According to optB88-vdW//rev-vdW-DF2, SiH₄ adsorbed at the (011) face of PtSi with Si termination (axis convention b < a < c) (remark: the same calculation in rev-vdW-DF2 missed its lab check on binding energies) has a Gibbs free energy change on adsorption (harmonic) at 200 °C and 10 Pa of 0.65 eV, a Gibbs free energy change on adsorption (harmonic) at 300 °C and 10 Pa of 0.83 eV and a Gibbs free energy change on adsorption (harmonic) at 400 °C and 10 Pa of 1.01 eV.